We ran r2SCAN+rVV10 on Li$_{2}$TeS$_{3}$ in P2$_{1}$/c and found that its shear modulus G is 22 GPa and its Young's modulus (Y) is 52 GPa.

When mertieite (Pd$_{8}$Sb$_{3}$) is calculated with r²SCAN, the shear modulus G is 35 GPa and the Young's modulus (Y) is 98 GPa.

When Zn$_{2}$In$_{2}$O$_{5}$ in R3m is calculated with r²SCAN, the shear modulus G is 48 GPa and the Young's modulus (Y) is 130 GPa.

We ran r2SCAN+rVV10 on TlBSe3 in Cc and found that its shear modulus G is 13 GPa and its Young's modulus (Y) is 34 GPa.

We ran r²SCAN on Zr$_{2}$TiN in P6$_{3}$/mmc and found that its shear modulus G is 75 GPa and its Young's modulus (Y) is 189 GPa.

When Hf2Zr6N in P-3m1 is calculated with r²SCAN, the shear modulus G is 60 GPa and the Young's modulus (Y) is 152 GPa.

We ran r²SCAN on Li$_{2}$PdSn in F$\bar{4}$3m and found that its shear modulus G is 31 GPa and its Young's modulus (Y) is 82 GPa.

When CeHfNi2 in Amm2 is calculated with r²SCAN, the shear modulus G is 35 GPa and the Young's modulus (Y) is 95 GPa.

We ran r²SCAN on ZrGeTe in P4/nmm and found that its shear modulus G is 34 GPa and its Young's modulus (Y) is 80 GPa.

When Er$_{3}$Pd$_{8}$Sb$_{4}$ in Fm$\bar{3}$m is calculated with r²SCAN, the shear modulus G is 33 GPa and the Young's modulus (Y) is 91 GPa.

We ran r2SCAN+rVV10 on LiHf4N5 in I4/m and found that its shear modulus G is 181 GPa and its Young's modulus (Y) is 438 GPa.

When La$_{2}$Pd$_{6}$Zn in P$\bar{3}$m1 is calculated with r²SCAN, the shear modulus G is 33 GPa and the Young's modulus (Y) is 91 GPa.